Ru3ZnGaAl in P4mm (partner: Cu(111)) was studied in r²SCAN+rVV10, where its DFT (r2SCAN+rVV10) work of adhesion to the copper (111) surface equals 3.57 J m-2, its r2SCAN+rVV10 wetting ratio with Cu(111) equals 0.96 and its excess energy per unit area of the interface with copper (111) at the r²SCAN+rVV10 level equals 0.59 J m-2.

Fm-3m LaN(100) covered by Fm-3m LiBr(100), coincidence cell 2 was studied in r²SCAN+rVV10 with HSE06 band edges, where its valence band offset ΔEv (positive if lower in the substrate) equals -3.19 eV and its conduction band offset ΔEc (positive if lower in the substrate) equals 2.30 eV.